First-principles data

When trigonal Al$_{2}$In$_{4}$P$_{3}$As$_{3}$ in P3m1, No. 156 (at 4 GPa) is calculated with GGA-PBEsol, the cell volume per atom is 23.6 Å3/atom.